DFT results

crystal  space group  system  functional  remark  result
tetragonal MoRu4Al3  No. 123  -  HSE  -  minimum optical phonon frequency ω_min at the Γ point (imaginary modes negative) 165.3 cm^-1
CrIr5As  P4/mmm  -  r²SCAN  -  computed bandgap energy 0.00 eV
HfNi6Ge6  P6/mmm  -1.5% biaxial strain in the (0001) plane  MACE-MPA-0 (machine-learned potential)  -  atomic volume 13.4 A^3/atom
rhombohedral InAlO3  No. 161  -1% (0001) biaxial strain  r²SCAN  -  computed E_g (direct) 3.231 eV
orthorhombic Sb3NbO7  No. 20  -  GGA-PBEsol  -  formation energy per atom -1.76 eV atom⁻¹
monoclinic Mo4Se3Te5  No. 8  -  optPBE-vdW  -  computed E_g (direct) 0.932 eV
rhombohedral V3PO7  No. 160  magnetic moments in a 120° arrangement  HSE  -  total magnetic moment per atom 0.00 μB per atom
monoclinic Ca3Zn2CdS3Se3  No. 8  -  MACE-MPA-0 (machine-learned potential)  -  formation energy per atom -1.27 eV atom⁻¹
tetragonal SrY4Ag5  No. 123  -  WC  doubtful  density of states N(E) averaged over approximately E_F ± 0.2 eV 0.689 states/eV per atom
tetragonal W3Si2  No. 127  -2% (001) biaxial strain  GGA-PBEsol  doubtful  E_strain 11.89 meV/atom
orthorhombic Ca2CdPBi  No. 36  -  MACE-MPA-0 (machine-learned potential)  -  atomic volume 27.5 A^3/atom
Ni2AlIn  Pmma  -  r²SCAN  -  maximum distance from Al to its first-shell neighbors 2.945 Å
trigonal TiMoReS6  No. 156  2 GPa  r²SCAN  -  density of states N(E) averaged over approximately E_F ± 0.2 eV 0.325 states/eV per atom; spin polarization near E_F 52.70 %; largest on-site spin moment 0.473 μB
tetragonal CaSnO3  No. 127  -  TASK  -  median energy of optical transitions 10.88 eV
monoclinic Cr2Mn  No. 12  +1.5% (010) biaxial strain  GGA-PBEsol  -  atomic volume 11.1 A^3/atom
H6VO3F3  R3m  at 3 GPa  r²SCANh  -  largest on-site spin moment 1.867 μB